DFT results

Formula, Symmetry, Case, Theory, N↑ − N↓ summed over all C atoms [electrons], N↑ − N↓ summed over all Si atoms [electrons], N↑ − N↓ summed over all V atoms [electrons]
4H-SiC, P63mc, "vanadium substitutional on Si neighboring interstitial C, 4H polytype, charge +2, spin 1/2, on the quasi-cubic site of Si, about Cs symmetry", DD-PBE0 on HSE06 geometries, 0.47, 0.16, 0.37